crystal & case & theory & remark & energy of reaction (final minus initial state) [eV] \\
\hline
As dangling bond (back-bonded to two Ga and one Al) near the Al$_2$O$_3$/As-terminated GaAs(001) interface & 1.0 Å into the GaAs from interface 2, the lower As-terminated (001) face of GaAs against Al2O3, total charge 0, reaction: As-H + H2O → As-OH + H2 & r2SCAN+rVV10 & one path at one site in one model; not checked against measurements & -0.23 \\